Computed values

| Formula | Symmetry | Functional | Result |
|---|---|---|---|
| LaRhAs | P6_3/mmc, No. 194 | DFT-r2SCAN | states at the Fermi level per eV per atom of its element (La 5d) 0.46; states at the Fermi level per eV per atom of its element (La 4f) 0.12; states at the Fermi level per eV per atom of its element (Rh 4d) 1.36; states at the Fermi level per eV per atom of its element (As 4s) 0.020; states at the Fermi level per eV per atom of its element (As 4p) 0.83 |
| Tl2InPaSe4 | P2/m, No. 10 | r2SCAN+rVV10 | states at the Fermi level per eV per atom of its element (Se 4p) 0.15 |
| Mg4TaRh5 | P4/mmm, No. 123 | DFT-r2SCAN | states at the Fermi level per eV per atom of its element (Ta 5d) 0.48; states at the Fermi level per eV per atom of its element (Rh 4d) 0.43 |
| ScMgZnAl | F-43m | DFT-r2SCAN | states at the Fermi level per eV per atom of its element (Sc 3d) 0.53; states at the Fermi level per eV per atom of its element (Zn 3d) 0.006; states at the Fermi level per eV per atom of its element (Al 3p) 0.16 |